Simulation summary

## Fe$_{3}$Co$_{5}$ [Im$\bar{3}$m]
r²SCAN results
electrons per atom (filled shells, Fe 3d): 6.7
band centre from the Fermi level (filled shells, Fe 3d): -3.46 eV
electrons per atom (filled shells, Co 3d): 7.7
band centre from the Fermi level (filled shells, Co 3d): -3.12 eV